At the HSE06 at r2SCAN's lattice level, a defect pair of an indium vacancy and oxygen on the phosphorus site in zinc-blende indium monophosphide (F-43m, no. 216) (q = -2, C3v) (remark: the cell may be too small) shows an average distance between the defect O and its 3 neighbouring In atoms in a supercell of 64 lattice sites sampled at a single k-point of 2.187 angstrom.
At the BEEF-vdW on rev-vdW-DF2 geometries level, an ordered monolayer of the silanetriol C12H28O3Si (O-H* + R-Si(OH)3 → O-Si(OH)2R* + H2O, R = dodecyl) on hydroxylated rutile SnO2(110), with 4.7 terminal OH and 4.7 bridging OH per nm² (4.66 molecules per nm², 2 per cell) (remark: this kind of calculation missed its lab check; sensitive to the slab's thickness; such changes were mostly too negative; the silanes aren't cross-linked; includes a rearrangement of the surface) shows a work function shift relative to the uncoated surface, from the vacuum potential step in the absence of band bending of 0.08 eV.
At the BEEF-vdW on rescaled rev-vdW-DF2 geometries level, atomic N on the Si/Ti-terminated C54-TiSi2(131) surface (a < b < c, areal density 1.4 N nm⁻², lowest-energy site) (remark: the same calculation in rev-vdW-DF2 missed its lab check on pure metals) shows a N adsorbate formation energy relative to NH₃(g) less 3/2 H₂(g) (negative means exothermic) of -0.65 eV.
According to optB88-vdW on rev-vdW-DF2 geometries, an ordered monolayer of the phosphonic acid C12H24F3O3P (R-PO(OH)2 → RPO3H* + H*, R = 12,12,12-trifluorododecyl, H* on a surface anion) on clean (10-10) facet of AlN (2-molecule cell, 4.32 molecules/nm²) (remark: this kind of calculation missed its lab check; such changes were mostly too negative; protons moved, so the layer isn't quite the equation's product; the molecules pull a cation off the surface, and may etch it) has a work function shift relative to the uncoated surface, from the vacuum potential step in the absence of band bending of 0.60 eV.
According to PBEsol on HSE06 geometries, a defect pair of zinc on the indium site and aluminum on the indium site in cubic diindium trioxide (charge 0, spin 1/2, on the In site with 6 O at a mean 2.18 Å and the In site with 6 O at a mean 2.19 Å, about C1 symmetry, nucleus: In with 6 O at 2.13 to 2.27 Å, 4.89 Å from the atom with the most spin) (remark: a lower, rearranged state exists) has a spin-up minus spin-down electron count in the atom's Voronoi cell of 0.001 electrons.
According to RPBE//rev-vdW-DF2, Si₂H₆(ads) → SiH₃SiH₂(ads) + H(ads) over Si-precovered (14.4 per nm²) Ru/Si-terminated RuSi(110) of the CsCl type (cell cross-section 0.97 nm^2) (remark: not checked against measurements; the surface itself rearranges) has a reaction energy relative to isolated adsorbed species, without coadsorbate interactions of -0.45 eV.
According to HSE06, sodium on the gallium site in IGZO (R3m, no. 160) has a displacement of Na from the lattice site in charge state 0 of 0.05 angstrom.
At the r2SCAN on HSE06 geometries level, an aluminum-vacancy complex in diamond (carbon) (charge -1, spin 1, about D3d symmetry, nucleus: C with 4 C at 1.51 to 1.55 Å, 1.51 Å from the atom with the most spin, mean of 12 alike) shows a spin-up minus spin-down electron count in the atom's Voronoi cell of 0.007 electrons.